Relaxed structures from a DFT study of In at the Σ13 (431)[-111] symmetric tilt grain boundary in fcc Cu

They can include metastable forms and reference structures, such as a clean host or a free molecule. Learned potentials proposed many of the starting structures, and made any amorphous part.

A slab (Cu203In), relaxed in r2SCAN with the first 30 atoms held:
204
Lattice="8.2576 5.2632 0 -2.0644 10.5264 0 0 0 36.46" pbc="T T F"
Cu -0.029 3.389 15.951
Cu 2.035 8.652 15.951
Cu 4.101 13.914 15.951
Cu 2.105 2.071 16.213
Cu 4.17 7.334 16.213
Cu 6.234 12.597 16.213
Cu 0.033 5.803 16.358
Cu 6.226 5.803 16.358
Cu 2.098 11.066 16.358
Cu -0.005 1.479 17.526
Cu 4.051 5.285 17.508
Cu 2.059 6.742 17.526
Cu -0.078 10.548 17.508
Cu 6.115 10.548 17.508
Cu 4.125 12.004 17.526
Cu 4.105 2.859 17.551
Cu 1.799 4.215 17.596
Cu -0.025 8.122 17.551
Cu 6.169 8.122 17.551
Cu 3.864 9.479 17.596
Cu 5.928 14.742 17.596
Cu 0.005 5.762 18.693
Cu 6.199 5.762 18.693
Cu 2.071 11.025 18.693
Cu 2.086 2.026 18.859
Cu 4.151 7.29 18.859
Cu 6.215 12.553 18.859
Cu -0.052 3.346 19.14
Cu 2.012 8.609 19.14
Cu 4.077 13.871 19.14
Cu 4.168 4.812 6.5
Cu 0.039 10.076 6.5
Cu 6.233 10.075 6.501
Cu 0.014 3.402 6.798
Cu 2.078 8.665 6.797
Cu 4.142 13.929 6.798
Cu 2.068 1.976 7.096
Cu 4.132 7.239 7.097
Cu 6.197 12.503 7.097
Cu 0.015 5.823 7.394
Cu 6.207 5.822 7.394
Cu 2.079 11.086 7.394
Cu 2.069 4.395 7.724
Cu 4.133 9.658 7.725
Cu 6.198 14.921 7.725
Cu 4.124 2.95 8.061
Cu -0.004 8.213 8.062
Cu 6.189 8.212 8.062
Cu -0.002 1.539 8.405
Cu 2.063 6.802 8.405
Cu 4.127 12.065 8.405
Cu 4.124 5.417 8.817
Cu -0.005 10.681 8.817
Cu 6.188 10.681 8.817
Cu 0.011 3.989 9.159
Cu 6.204 3.989 9.159
Cu 2.076 9.252 9.158
Cu 2.072 2.584 9.515
Cu 4.136 7.847 9.515
Cu 6.201 13.11 9.515
Cu 0.022 6.427 9.845
Cu 6.216 6.426 9.845
Cu 2.086 11.69 9.844
Cu 2.08 5.01 10.208
Cu 4.144 10.273 10.209
Cu 6.209 15.537 10.209
Cu 4.139 3.583 10.53
Cu 0.01 8.847 10.531
Cu 6.203 8.847 10.531
Cu 0.018 2.171 10.908
Cu 2.082 7.434 10.909
Cu 4.147 12.697 10.909
Cu 4.154 6.024 11.251
Cu 0.025 11.288 11.251
Cu 6.218 11.287 11.251
Cu 0.021 4.595 11.589
Cu 6.214 4.595 11.59
Cu 2.085 9.858 11.589
Cu 2.073 3.186 11.972
Cu 4.137 8.448 11.973
Cu 6.202 13.712 11.973
Cu 0.03 7.029 12.298
Cu 6.223 7.029 12.298
Cu 2.094 12.292 12.297
Cu 0.038 0.354 12.67
Cu 2.103 5.617 12.669
Cu 4.167 10.881 12.67
Cu 4.139 4.178 12.953
Cu 0.011 9.442 12.953
Cu 6.204 9.442 12.953
Cu 0.018 2.779 13.397
Cu 2.082 8.042 13.398
Cu 4.146 13.305 13.398
Cu 2.107 1.384 13.715
Cu 4.171 6.647 13.716
Cu 6.235 11.91 13.715
Cu 0.046 5.195 14.009
Cu 6.239 5.196 14.01
Cu 2.11 10.459 14.009
Cu 2.051 3.8 14.467
Cu 4.115 9.063 14.468
Cu 6.18 14.327 14.468
Cu 0.03 7.641 14.772
Cu 6.223 7.641 14.772
Cu 2.094 12.904 14.771
Cu 0.074 0.947 15.132
Cu 2.139 6.21 15.132
Cu 4.203 11.473 15.132
Cu 4.161 4.747 15.293
Cu 0.032 10.011 15.294
Cu 6.225 10.01 15.294
Cu 4.114 4.694 19.723
Cu -0.015 9.958 19.724
Cu 6.179 9.957 19.724
Cu 0.039 0.893 19.914
Cu 2.104 6.156 19.913
Cu 4.168 11.42 19.915
Cu 0.001 7.592 20.291
Cu 6.195 7.593 20.287
Cu 2.066 12.855 20.291
Cu 2.021 3.752 20.601
Cu 4.085 9.016 20.601
Cu 6.15 14.279 20.599
Cu 0.003 5.146 21.044
Cu 6.196 5.144 21.046
Cu 2.067 10.408 21.044
Cu 2.071 1.326 21.337
Cu 4.135 6.588 21.337
Cu 6.199 11.853 21.337
Cu -0.011 2.723 21.668
Cu 2.053 7.986 21.665
Cu 4.118 13.25 21.667
Cu 4.109 4.129 22.088
Cu -0.02 9.392 22.088
Cu 6.173 9.393 22.088
Cu 0.002 0.301 22.385
Cu 2.067 5.564 22.384
Cu 4.131 10.828 22.385
Cu 6.189 6.979 22.747
Cu -0.004 6.977 22.756
Cu 2.061 12.24 22.756
Cu 2.045 3.131 23.088
Cu 4.109 8.393 23.086
Cu 6.175 13.659 23.087
Cu -0.012 4.542 23.462
Cu 6.182 4.542 23.467
Cu 2.052 9.804 23.463
Cu 4.12 5.968 23.802
Cu -0.009 11.231 23.798
Cu 6.185 11.233 23.8
Cu -0.012 2.119 24.145
Cu 2.053 7.385 24.141
Cu 4.118 12.649 24.143
Cu 4.112 3.534 24.513
Cu -0.018 8.797 24.513
Cu 6.174 8.797 24.513
Cu 2.05 4.955 24.843
Cu 4.114 10.214 24.841
Cu 6.18 15.483 24.849
Cu -0.011 6.372 25.205
Cu 6.181 6.375 25.192
Cu 2.051 11.632 25.204
Cu 2.042 2.518 25.552
Cu 4.111 7.784 25.554
Cu 6.175 13.052 25.555
Cu -0.025 3.938 25.906
Cu 6.176 3.942 25.92
Cu 2.046 9.202 25.913
Cu 4.11 5.362 26.257
Cu -0.022 10.624 26.255
Cu 6.172 10.626 26.252
Cu -0.018 1.516 26.614
Cu 2.053 6.781 26.603
Cu 4.117 12.036 26.594
Cu 4.107 2.93 26.942
Cu -0.024 8.199 26.95
Cu 6.168 8.193 26.952
Cu 2.03 4.339 27.277
Cu 4.108 9.604 27.287
Cu 6.166 14.877 27.298
Cu -0.04 5.767 27.634
Cu 6.155 5.77 27.641
Cu 2.03 11.032 27.638
Cu 2.04 1.894 28.049
Cu 6.16 12.423 28.049
Cu 4.098 7.155 28.057
Cu -0.035 3.306 28.383
Cu 2.033 8.567 28.389
Cu 4.099 13.825 28.382
Cu 4.069 4.736 28.709
Cu -0.021 10.012 28.734
Cu 6.161 10.027 28.725
Cu -0.006 0.917 29.065
Cu 2.04 6.171 29.052
Cu 4.109 11.442 29.053
Cu -0.013 7.583 29.358
Cu 6.173 7.636 29.369
Cu 2.04 12.858 29.366
Cu 2.032 3.752 29.654
Cu 4.107 9.029 29.657
Cu 6.208 14.262 29.662
Cu -0.001 5.16 29.953
Cu 2.072 10.429 29.956
In 6.093 5.146 30.376

A slab (Cu203In), relaxed in r2SCAN with the first 30 atoms held:
204
Lattice="8.2576 5.2632 0 -2.0644 10.5264 0 0 0 36.46" pbc="T T F"
Cu -0.029 3.389 15.951
Cu 2.035 8.652 15.951
Cu 4.101 13.914 15.951
Cu 2.105 2.071 16.213
Cu 4.17 7.334 16.213
Cu 6.234 12.597 16.213
Cu 0.033 5.803 16.358
Cu 6.226 5.803 16.358
Cu 2.098 11.066 16.358
Cu -0.005 1.479 17.526
Cu 4.051 5.285 17.508
Cu 2.059 6.742 17.526
Cu -0.078 10.548 17.508
Cu 6.115 10.548 17.508
Cu 4.125 12.004 17.526
Cu 4.105 2.859 17.551
Cu 1.799 4.215 17.596
Cu -0.025 8.122 17.551
Cu 6.169 8.122 17.551
Cu 3.864 9.479 17.596
Cu 5.928 14.742 17.596
Cu 0.005 5.762 18.693
Cu 6.199 5.762 18.693
Cu 2.071 11.025 18.693
Cu 2.086 2.026 18.859
Cu 4.151 7.29 18.859
Cu 6.215 12.553 18.859
Cu -0.052 3.346 19.14
Cu 2.012 8.609 19.14
Cu 4.077 13.871 19.14
Cu 4.17 4.811 6.5
Cu 0.041 10.075 6.501
Cu 6.235 10.075 6.5
Cu 0.015 3.402 6.797
Cu 2.079 8.665 6.798
Cu 4.143 13.928 6.797
Cu 2.07 1.976 7.097
Cu 4.134 7.238 7.097
Cu 6.198 12.501 7.096
Cu 0.016 5.821 7.394
Cu 6.209 5.822 7.394
Cu 2.08 11.086 7.394
Cu 2.07 4.394 7.724
Cu 4.135 9.657 7.724
Cu 6.199 14.92 7.724
Cu 4.126 2.949 8.061
Cu -0.003 8.212 8.061
Cu 6.191 8.212 8.061
Cu -0.001 1.538 8.405
Cu 2.064 6.801 8.405
Cu 4.128 12.065 8.405
Cu 4.125 5.417 8.817
Cu -0.004 10.68 8.817
Cu 6.19 10.68 8.817
Cu 0.013 3.989 9.158
Cu 6.206 3.989 9.158
Cu 2.077 9.252 9.158
Cu 2.073 2.583 9.515
Cu 4.137 7.847 9.514
Cu 6.202 13.11 9.514
Cu 0.023 6.426 9.844
Cu 6.217 6.426 9.844
Cu 2.088 11.69 9.844
Cu 2.081 5.009 10.208
Cu 4.146 10.273 10.208
Cu 6.21 15.536 10.208
Cu 4.14 3.583 10.531
Cu 0.011 8.846 10.531
Cu 6.205 8.846 10.531
Cu 0.019 2.17 10.908
Cu 2.083 7.434 10.908
Cu 4.148 12.697 10.908
Cu 4.155 6.024 11.251
Cu 0.026 11.287 11.252
Cu 6.219 11.287 11.251
Cu 0.022 4.595 11.589
Cu 6.215 4.595 11.589
Cu 2.086 9.858 11.588
Cu 2.074 3.185 11.973
Cu 4.138 8.448 11.972
Cu 6.203 13.711 11.972
Cu 0.031 7.028 12.298
Cu 6.224 7.028 12.298
Cu 2.095 12.292 12.298
Cu 0.039 0.354 12.67
Cu 2.104 5.617 12.669
Cu 4.168 10.88 12.67
Cu 4.141 4.179 12.953
Cu 0.012 9.441 12.954
Cu 6.205 9.441 12.953
Cu 0.018 2.779 13.398
Cu 2.082 8.042 13.397
Cu 4.147 13.305 13.397
Cu 2.107 1.383 13.716
Cu 4.172 6.647 13.715
Cu 6.236 11.91 13.715
Cu 0.047 5.195 14.01
Cu 6.239 5.195 14.009
Cu 2.11 10.459 14.009
Cu 2.052 3.8 14.466
Cu 4.116 9.063 14.466
Cu 6.18 14.326 14.466
Cu 0.03 7.64 14.773
Cu 6.223 7.641 14.772
Cu 2.095 12.905 14.772
Cu 0.074 0.946 15.132
Cu 2.139 6.21 15.131
Cu 4.203 11.473 15.132
Cu 4.162 4.748 15.293
Cu 0.032 10.01 15.294
Cu 6.225 10.011 15.293
Cu 4.114 4.696 19.725
Cu -0.015 9.958 19.724
Cu 6.179 9.958 19.724
Cu 0.039 0.894 19.916
Cu 2.104 6.157 19.912
Cu 4.168 11.42 19.914
Cu 0.001 7.591 20.293
Cu 6.195 7.592 20.293
Cu 2.066 12.856 20.29
Cu 2.02 3.753 20.6
Cu 4.085 9.016 20.601
Cu 6.149 14.28 20.603
Cu 0.002 5.145 21.046
Cu 6.196 5.146 21.044
Cu 2.066 10.409 21.043
Cu 2.071 1.328 21.338
Cu 4.135 6.59 21.341
Cu 6.198 11.854 21.338
Cu -0.011 2.724 21.669
Cu 2.053 7.988 21.669
Cu 4.117 13.25 21.669
Cu 4.107 4.13 22.09
Cu -0.022 9.394 22.087
Cu 6.173 9.393 22.09
Cu 0.001 0.302 22.388
Cu 2.066 5.566 22.379
Cu 4.129 10.828 22.385
Cu -0.005 6.976 22.758
Cu 6.189 6.976 22.76
Cu 2.059 12.241 22.756
Cu 2.044 3.133 23.09
Cu 4.108 8.394 23.089
Cu 6.172 13.658 23.092
Cu -0.012 4.542 23.469
Cu 6.181 4.542 23.464
Cu 2.05 9.807 23.463
Cu 4.118 5.966 23.806
Cu -0.011 11.235 23.8
Cu 6.182 11.234 23.799
Cu -0.012 2.124 24.148
Cu 2.049 7.383 24.144
Cu 4.116 12.648 24.144
Cu 4.11 3.534 24.517
Cu -0.021 8.799 24.51
Cu 6.174 8.797 24.514
Cu 2.049 4.958 24.84
Cu 4.112 10.218 24.845
Cu 6.178 15.484 24.849
Cu -0.015 6.372 25.207
Cu 6.178 6.369 25.209
Cu 2.051 11.636 25.207
Cu 2.046 2.527 25.559
Cu 4.102 7.78 25.552
Cu 6.173 13.05 25.561
Cu -0.021 3.942 25.923
Cu 6.171 3.938 25.914
Cu 2.041 9.201 25.909
Cu 4.103 5.357 26.265
Cu -0.02 10.629 26.252
Cu 6.169 10.626 26.252
Cu -0.014 1.524 26.608
Cu 2.046 6.776 26.612
Cu 4.115 12.042 26.605
Cu -0.026 8.203 26.948
Cu 6.156 8.192 26.945
Cu 4.101 2.935 26.958
Cu 2.037 4.346 27.299
Cu 4.099 9.599 27.281
Cu 6.172 14.877 27.291
Cu -0.042 5.772 27.64
Cu 6.157 5.768 27.64
Cu 2.027 11.032 27.638
Cu 2.03 1.9 28.049
Cu 4.083 7.145 28.058
Cu 6.162 12.417 28.062
Cu -0.058 3.319 28.394
Cu 2.022 8.577 28.383
Cu 4.101 13.828 28.387
Cu 4.098 4.742 28.74
Cu -0.031 10.026 28.731
Cu 6.145 10.005 28.719
Cu -0.021 0.928 29.064
Cu 2.019 6.195 29.066
Cu 4.115 11.428 29.053
Cu -0.034 7.622 29.362
Cu 6.152 7.589 29.361
Cu 2.08 12.83 29.38
Cu 4.098 9.015 29.651
Cu 6.17 14.297 29.655
Cu -0.077 5.227 29.978
Cu 6.197 5.162 29.956
Cu 2.07 10.419 29.962
In 2.02 3.656 30.153

A slab (Cu203In), relaxed in r2SCAN with the first 30 atoms held:
204
Lattice="8.2576 5.2632 0 -2.0644 10.5264 0 0 0 36.46" pbc="T T F"
Cu -0.029 3.389 15.951
Cu 2.035 8.652 15.951
Cu 4.101 13.914 15.951
Cu 2.105 2.071 16.213
Cu 4.17 7.334 16.213
Cu 6.234 12.597 16.213
Cu 0.033 5.803 16.358
Cu 6.226 5.803 16.358
Cu 2.098 11.066 16.358
Cu -0.005 1.479 17.526
Cu 4.051 5.285 17.508
Cu 2.059 6.742 17.526
Cu -0.078 10.548 17.508
Cu 6.115 10.548 17.508
Cu 4.125 12.004 17.526
Cu 4.105 2.859 17.551
Cu 1.799 4.215 17.596
Cu -0.025 8.122 17.551
Cu 6.169 8.122 17.551
Cu 3.864 9.479 17.596
Cu 5.928 14.742 17.596
Cu 0.005 5.762 18.693
Cu 6.199 5.762 18.693
Cu 2.071 11.025 18.693
Cu 2.086 2.026 18.859
Cu 4.151 7.29 18.859
Cu 6.215 12.553 18.859
Cu -0.052 3.346 19.14
Cu 2.012 8.609 19.14
Cu 4.077 13.871 19.14
Cu 4.169 4.811 6.5
Cu 0.04 10.075 6.5
Cu 6.234 10.075 6.5
Cu 0.014 3.401 6.796
Cu 2.078 8.665 6.797
Cu 4.143 13.928 6.798
Cu 2.069 1.975 7.096
Cu 4.133 7.238 7.097
Cu 6.198 12.501 7.096
Cu 0.015 5.822 7.393
Cu 6.208 5.822 7.394
Cu 2.079 11.085 7.394
Cu 2.07 4.393 7.724
Cu 4.134 9.657 7.725
Cu 6.199 14.92 7.724
Cu 4.125 2.948 8.061
Cu -0.004 8.212 8.06
Cu 6.19 8.212 8.061
Cu -0.001 1.538 8.405
Cu 2.063 6.801 8.405
Cu 4.127 12.064 8.405
Cu 4.125 5.416 8.816
Cu -0.004 10.68 8.816
Cu 6.189 10.68 8.817
Cu 0.012 3.989 9.158
Cu 6.205 3.989 9.158
Cu 2.076 9.252 9.158
Cu 2.072 2.583 9.514
Cu 4.137 7.846 9.515
Cu 6.201 13.11 9.515
Cu 0.023 6.426 9.844
Cu 6.216 6.426 9.844
Cu 2.087 11.689 9.844
Cu 2.081 5.009 10.208
Cu 4.145 10.273 10.208
Cu 6.21 15.536 10.208
Cu 4.14 3.582 10.53
Cu 0.011 8.846 10.53
Cu 6.204 8.846 10.531
Cu 0.019 2.17 10.908
Cu 2.083 7.433 10.909
Cu 4.147 12.697 10.908
Cu 4.154 6.024 11.25
Cu 0.025 11.287 11.251
Cu 6.218 11.287 11.251
Cu 0.021 4.595 11.588
Cu 6.215 4.595 11.589
Cu 2.086 9.858 11.589
Cu 2.073 3.185 11.972
Cu 4.138 8.448 11.972
Cu 6.202 13.711 11.973
Cu 0.03 7.028 12.298
Cu 6.224 7.028 12.298
Cu 2.095 12.291 12.298
Cu 0.039 0.353 12.67
Cu 2.103 5.616 12.67
Cu 4.168 10.88 12.67
Cu 4.14 4.178 12.953
Cu 0.012 9.441 12.953
Cu 6.205 9.441 12.953
Cu 0.018 2.778 13.397
Cu 2.082 8.041 13.398
Cu 4.147 13.305 13.397
Cu 2.107 1.383 13.715
Cu 4.171 6.646 13.715
Cu 6.236 11.909 13.715
Cu 0.046 5.195 14.009
Cu 6.239 5.195 14.009
Cu 2.11 10.459 14.009
Cu 2.051 3.8 14.467
Cu 4.116 9.063 14.466
Cu 6.181 14.326 14.467
Cu 0.03 7.641 14.772
Cu 6.223 7.641 14.772
Cu 2.094 12.904 14.772
Cu 0.075 0.946 15.133
Cu 2.139 6.209 15.132
Cu 4.203 11.473 15.132
Cu 4.161 4.747 15.293
Cu 0.033 10.011 15.293
Cu 6.225 10.01 15.293
Cu 4.114 4.694 19.724
Cu -0.015 9.959 19.724
Cu 6.179 9.958 19.724
Cu 0.039 0.894 19.914
Cu 2.103 6.157 19.914
Cu 4.168 11.42 19.914
Cu 0.001 7.593 20.291
Cu 6.195 7.592 20.293
Cu 2.065 12.856 20.291
Cu 2.021 3.753 20.603
Cu 4.085 9.017 20.6
Cu 6.148 14.28 20.6
Cu 0.002 5.146 21.044
Cu 6.195 5.145 21.045
Cu 2.067 10.409 21.045
Cu 2.07 1.327 21.339
Cu 4.134 6.591 21.337
Cu 6.199 11.853 21.339
Cu -0.012 2.724 21.668
Cu 2.053 7.988 21.666
Cu 4.116 13.249 21.67
Cu 4.108 4.13 22.09
Cu -0.021 9.394 22.088
Cu 6.171 9.394 22.089
Cu 0.001 0.301 22.383
Cu 2.065 5.565 22.387
Cu 4.129 10.829 22.385
Cu -0.006 6.977 22.756
Cu 6.187 6.976 22.759
Cu 2.059 12.242 22.757
Cu 2.045 3.132 23.09
Cu 4.107 8.396 23.089
Cu 6.172 13.657 23.087
Cu -0.013 4.543 23.463
Cu 6.179 4.541 23.467
Cu 2.051 9.808 23.466
Cu 4.117 5.971 23.799
Cu -0.01 11.234 23.8
Cu 6.182 11.231 23.803
Cu -0.013 2.121 24.141
Cu 2.051 7.388 24.141
Cu 4.115 12.646 24.15
Cu 4.108 3.535 24.518
Cu -0.019 8.799 24.513
Cu 6.175 8.798 24.513
Cu 2.047 4.956 24.848
Cu 4.114 10.222 24.849
Cu 6.176 15.482 24.842
Cu -0.016 6.371 25.204
Cu 6.179 6.371 25.208
Cu 2.051 11.637 25.208
Cu 2.042 2.522 25.557
Cu 4.11 7.788 25.553
Cu 6.169 13.049 25.552
Cu -0.024 3.937 25.911
Cu 6.17 3.936 25.916
Cu 2.046 9.206 25.913
Cu 4.106 5.366 26.256
Cu -0.025 10.627 26.253
Cu 6.164 10.623 26.262
Cu -0.016 1.517 26.603
Cu 2.052 6.783 26.599
Cu 4.106 12.035 26.633
Cu -0.019 8.201 26.944
Cu 4.098 2.927 26.956
Cu 6.163 8.199 26.95
Cu 2.04 4.343 27.287
Cu 4.098 9.617 27.295
Cu 6.173 14.875 27.284
Cu -0.029 5.764 27.631
Cu 6.15 5.776 27.638
Cu 2.019 11.031 27.639
Cu 6.18 12.422 28.018
Cu 2.022 1.886 28.061
Cu 4.088 7.17 28.053
Cu -0.037 3.293 28.389
Cu 2.027 8.579 28.387
Cu 4.069 13.859 28.37
Cu 4.085 4.765 28.732
Cu -0.036 10.007 28.741
Cu 6.178 9.987 28.734
Cu -0.027 0.894 29.058
Cu 2.039 6.188 29.054
Cu -0.024 7.594 29.361
Cu 6.164 7.577 29.364
Cu 1.998 12.873 29.377
Cu 2.025 3.773 29.652
Cu 4.106 9.011 29.672
Cu 6.143 14.246 29.656
In 4.391 11.673 29.857
Cu 0.002 5.169 29.955
Cu 6.19 5.162 29.962
Cu 2.064 10.435 29.964

A slab (Cu203In), relaxed in r2SCAN with the first 30 atoms held:
204
Lattice="8.2576 5.2632 0 -2.0644 10.5264 0 0 0 36.46" pbc="T T F"
Cu -0.029 3.389 15.951
Cu 2.035 8.652 15.951
Cu 4.101 13.914 15.951
Cu 2.105 2.071 16.213
Cu 4.17 7.334 16.213
Cu 6.234 12.597 16.213
Cu 0.033 5.803 16.358
Cu 6.226 5.803 16.358
Cu 2.098 11.066 16.358
Cu -0.005 1.479 17.526
Cu 4.051 5.285 17.508
Cu 2.059 6.742 17.526
Cu -0.078 10.548 17.508
Cu 6.115 10.548 17.508
Cu 4.125 12.004 17.526
Cu 4.105 2.859 17.551
Cu 1.799 4.215 17.596
Cu -0.025 8.122 17.551
Cu 6.169 8.122 17.551
Cu 3.864 9.479 17.596
Cu 5.928 14.742 17.596
Cu 0.005 5.762 18.693
Cu 6.199 5.762 18.693
Cu 2.071 11.025 18.693
Cu 2.086 2.026 18.859
Cu 4.151 7.29 18.859
Cu 6.215 12.553 18.859
Cu -0.052 3.346 19.14
Cu 2.012 8.609 19.14
Cu 4.077 13.871 19.14
Cu 4.169 4.811 6.501
Cu 0.04 10.074 6.5
Cu 6.234 10.074 6.5
Cu 0.014 3.4 6.796
Cu 2.079 8.664 6.798
Cu 4.144 13.927 6.797
Cu 2.069 1.974 7.096
Cu 4.134 7.238 7.097
Cu 6.198 12.501 7.096
Cu 0.015 5.82 7.393
Cu 6.209 5.821 7.394
Cu 2.079 11.084 7.394
Cu 2.07 4.392 7.724
Cu 4.134 9.656 7.725
Cu 6.199 14.919 7.724
Cu 4.126 2.948 8.06
Cu -0.004 8.211 8.061
Cu 6.19 8.211 8.061
Cu -0.001 1.537 8.405
Cu 2.063 6.8 8.404
Cu 4.128 12.064 8.404
Cu 4.125 5.416 8.817
Cu -0.004 10.679 8.817
Cu 6.189 10.679 8.816
Cu 0.012 3.988 9.158
Cu 6.205 3.988 9.158
Cu 2.076 9.251 9.158
Cu 2.073 2.582 9.515
Cu 4.137 7.846 9.515
Cu 6.201 13.109 9.514
Cu 0.023 6.425 9.844
Cu 6.216 6.425 9.844
Cu 2.088 11.688 9.844
Cu 2.081 5.008 10.208
Cu 4.145 10.272 10.208
Cu 6.21 15.535 10.208
Cu 4.14 3.582 10.53
Cu 0.011 8.845 10.531
Cu 6.205 8.845 10.531
Cu 0.019 2.169 10.908
Cu 2.083 7.433 10.908
Cu 4.148 12.696 10.907
Cu 4.154 6.023 11.251
Cu 0.026 11.286 11.251
Cu 6.219 11.286 11.251
Cu 0.022 4.594 11.588
Cu 6.215 4.594 11.589
Cu 2.086 9.857 11.589
Cu 2.074 3.184 11.972
Cu 4.138 8.448 11.972
Cu 6.202 13.711 11.972
Cu 0.031 7.027 12.298
Cu 6.224 7.027 12.298
Cu 2.095 12.291 12.297
Cu 0.039 0.353 12.67
Cu 2.103 5.616 12.67
Cu 4.168 10.88 12.67
Cu 4.14 4.178 12.952
Cu 0.011 9.441 12.953
Cu 6.205 9.441 12.953
Cu 0.018 2.778 13.397
Cu 2.082 8.041 13.397
Cu 4.147 13.304 13.397
Cu 2.107 1.383 13.716
Cu 4.171 6.646 13.715
Cu 6.236 11.909 13.715
Cu 0.046 5.194 14.009
Cu 6.239 5.194 14.01
Cu 2.11 10.458 14.009
Cu 2.052 3.799 14.467
Cu 4.116 9.063 14.467
Cu 6.18 14.326 14.468
Cu 0.03 7.64 14.772
Cu 6.223 7.641 14.772
Cu 2.094 12.904 14.771
Cu 0.074 0.946 15.132
Cu 2.139 6.209 15.132
Cu 4.203 11.472 15.132
Cu 4.161 4.747 15.293
Cu 0.032 10.01 15.294
Cu 6.225 10.01 15.294
Cu 4.116 4.695 19.723
Cu -0.013 9.959 19.724
Cu 6.18 9.959 19.723
Cu 0.04 0.893 19.916
Cu 2.105 6.155 19.913
Cu 4.169 11.42 19.915
Cu 0.002 7.592 20.291
Cu 6.196 7.592 20.291
Cu 2.067 12.855 20.29
Cu 2.022 3.752 20.6
Cu 4.087 9.016 20.6
Cu 6.151 14.279 20.602
Cu 0.004 5.145 21.044
Cu 6.198 5.144 21.044
Cu 2.07 10.409 21.043
Cu 2.073 1.326 21.34
Cu 4.137 6.589 21.339
Cu 6.201 11.853 21.338
Cu -0.009 2.723 21.667
Cu 2.055 7.986 21.663
Cu 4.119 13.248 21.673
Cu 4.111 4.128 22.087
Cu -0.017 9.393 22.09
Cu 6.176 9.393 22.087
Cu 0.005 0.3 22.389
Cu 2.069 5.563 22.382
Cu 4.133 10.827 22.386
Cu -0.003 6.976 22.758
Cu 6.192 6.975 22.755
Cu 2.063 12.239 22.756
Cu 2.049 3.13 23.088
Cu 4.112 8.395 23.086
Cu 6.177 13.657 23.091
Cu -0.008 4.541 23.463
Cu 6.185 4.539 23.465
Cu 2.055 9.806 23.463
Cu 4.122 5.965 23.802
Cu -0.004 11.234 23.808
Cu 6.187 11.231 23.799
Cu -0.006 2.121 24.144
Cu 2.054 7.384 24.134
Cu 4.12 12.643 24.153
Cu 4.116 3.53 24.513
Cu -0.016 8.8 24.516
Cu 6.179 8.795 24.51
Cu 2.054 4.953 24.841
Cu 4.12 10.218 24.846
Cu 6.186 15.481 24.852
Cu -0.011 6.37 25.205
Cu 6.184 6.366 25.201
Cu 2.058 11.635 25.209
Cu 4.111 7.783 25.547
Cu 2.053 2.526 25.562
Cu 6.175 13.044 25.561
Cu -0.017 3.939 25.913
Cu 2.049 9.203 25.905
Cu 4.113 14.458 25.914
Cu 4.111 5.35 26.257
Cu -0.009 10.635 26.266
Cu 6.176 10.62 26.254
Cu -0.009 1.52 26.605
Cu 2.053 6.777 26.59
Cu 4.113 12.036 26.623
Cu -0.021 8.199 26.947
Cu 6.17 8.187 26.941
Cu 4.11 2.926 26.97
Cu 2.044 4.346 27.288
Cu 4.107 9.603 27.285
Cu 6.185 14.87 27.287
Cu -0.033 5.77 27.636
Cu 6.16 5.757 27.632
Cu 2.03 11.036 27.655
Cu 4.095 7.151 28.03
Cu 2.033 1.916 28.066
Cu 6.172 12.404 28.064
Cu -0.047 3.311 28.392
Cu 2.038 8.567 28.36
Cu 4.118 13.819 28.375
Cu 4.082 4.783 28.74
Cu -0.016 10.027 28.734
Cu 6.163 9.985 28.72
Cu -0.017 0.911 29.055
Cu 2.029 6.205 29.053
Cu 4.136 11.394 29.077
Cu -0.013 7.623 29.362
Cu 6.169 7.562 29.354
Cu 4.126 8.969 29.649
Cu 1.97 3.822 29.68
Cu 6.188 14.287 29.653
In 2.104 12.934 29.947
Cu 6.199 5.134 29.952
Cu -0.039 5.211 29.956
Cu 2.096 10.323 29.991
